Calculated properties

| crystal | system | method | remark | result |
|---|---|---|---|---|
| gallium zinc oxide (amorphous, 1 Ga per 5 Zn) | Zn atom (bonded to 5 O at 1.95 to 2.28 Å), pristine, quenched model 1 | r2SCAN with semicore states | such values missed their lab check; a learned potential made the glass | quadrupole coupling C_Q of ⁶⁷Zn -26.5 MHz |
| indium zinc oxide (amorphous, 1 In per 2 Zn) | Zn atom (bonded to 4 O; 3.16 Å from the defect) at interstitial H (charge +1; as a hydroxyl; nearest metals Zn at 2.3 Å, In at 2.6 Å, In at 2.8 Å, In at 2.9 Å and Zn at 3.2 Å) | HSE06 on r2SCAN geometries | such values missed their lab check; a learned potential made the glass | quadrupole coupling C_Q of ⁶⁷Zn 21.2 MHz |
| InGaZnO4 with an amorphous structure | Zn atom (bonded to 5 O; 3.46 Å from the defect) at an O vacancy (charge +2; the missing O was bonded to 1 In and 2 Zn; nearest metals In at 2.2 Å, Zn at 2.4 Å, Zn at 2.5 Å, Ga at 2.7 Å and Ga at 2.8 Å) | LAK on r2SCAN geometries | such values missed their lab check; a learned potential made the glass | quadrupole coupling C_Q of ⁶⁷Zn 25.4 MHz |
| amorphous In-Zn oxide (In:Zn = 5:1) | Zn atom (bonded to 4 O; 2.60 Å from the defect) at an O vacancy (charge 0; the missing O was bonded to 1 In and 2 Zn; nearest metals In at 1.7 Å, Zn at 1.7 Å, Zn at 2.6 Å, In at 3.5 Å and In at 3.6 Å) | r2SCAN meta-GGA | such values missed their lab check; a learned potential made the glass | quadrupole coupling C_Q of ⁶⁷Zn -26.0 MHz; field-gradient asymmetry η 0.82 |
| amorphous In-Ga-Zn oxide (In:Ga:Zn = 2:1:3) | Zn atom (bonded to 4 O at 1.96 to 2.05 Å) (the higher in coupling of 2 such), defect-free, quenched sample 2 | LAK on r2SCAN geometries | such values missed their lab check; a learned potential made the glass | quadrupole coupling C_Q of ⁶⁷Zn 13.3 MHz |
| gallium zinc oxide (amorphous, 1 Ga per 1 Zn) | Zn atom (bonded to 4 O; 3.31 Å from the defect) at interstitial H (charge -1; as H on metal; nearest metals Zn at 1.7 Å, Zn at 1.8 Å, Ga at 2.5 Å, Zn at 3.1 Å and Ga at 3.3 Å) | HSE06 on r2SCAN geometries | such values missed their lab check; a learned potential made the glass; usually not the lowest form at this charge | quadrupole coupling C_Q of ⁶⁷Zn -26.2 MHz |
| indium zinc oxide (amorphous, 1 In per 5 Zn) | Zn atom (bonded to 5 O at 1.92 to 2.42 Å), pristine, quenched model 1 | r2SCAN meta-GGA | such values missed their lab check; a learned potential made the glass | quadrupole coupling C_Q of ⁶⁷Zn 16.6 MHz; field-gradient asymmetry η 0.51 |
| amorphous mixed oxide of indium, gallium and zinc in the atomic proportions 2:2:1 | Zn atom (bonded to 4 O at 1.92 to 2.17 Å), pristine, quenched model 4 | LAK on r2SCAN geometries | such values missed their lab check; a learned potential made the glass | quadrupole coupling C_Q of ⁶⁷Zn 24.5 MHz |
| amorphous mixed oxide of indium, gallium and zinc in the atomic proportions 5:1:6 | Zn atom (bonded to 4 O; 3.60 Å from the defect) at an O vacancy holding one H (charge -1; as H on metal; the missing O was bonded to 1 In, 1 Ga and 1 Zn; nearest metals Ga at 1.8 Å, Zn at 2.1 Å, In at 2.7 Å, In at 3.0 Å and Zn at 3.0 Å) | HSE06 on r2SCAN geometries | such values missed their lab check; a learned potential made the glass; it may ionize in a larger cell; metals trap two of the electrons, and in HSE06 such forms are almost never as stable as charge +1; includes a lasting rearrangement of the glass | quadrupole coupling C_Q of ⁶⁷Zn 25.9 MHz |
| amorphous mixed oxide of indium, gallium and zinc in the atomic proportions 1:3:2 | Zn atom (bonded to 4 O; to 5 O without the defect; 2.32 Å from the defect) at an O vacancy holding one H (charge -1; as H on metal; the missing O was bonded to 1 In, 1 Ga and 2 Zn; nearest metals Zn at 1.4 Å, Ga at 1.6 Å, Zn at 2.3 Å, In at 2.4 Å and Ga at 3.4 Å) | r2SCAN meta-GGA | such values missed their lab check; a learned potential made the glass; it may ionize in a larger cell; metals trap two of the electrons, and in HSE06 such forms are almost never as stable as charge +1 | quadrupole coupling C_Q of ⁶⁷Zn 27.8 MHz; field-gradient asymmetry η 0.78 |
| gallium zinc oxide (amorphous, 5 Ga per 1 Zn) | Zn atom (bonded to 4 O at 1.93 to 2.32 Å), pristine, quenched model 1 | r2SCAN with semicore states | such values missed their lab check; a learned potential made the glass | quadrupole coupling C_Q of ⁶⁷Zn 29.5 MHz |
| amorphous mixed oxide of indium, gallium and zinc in the atomic proportions 2:1:1 | Zn atom (bonded to 4 O at 1.89 to 2.07 Å) (the higher in coupling of 2 such), pristine, quenched model 7 | HSE06 on r2SCAN geometries | such values missed their lab check; a learned potential made the glass | quadrupole coupling C_Q of ⁶⁷Zn 27.9 MHz |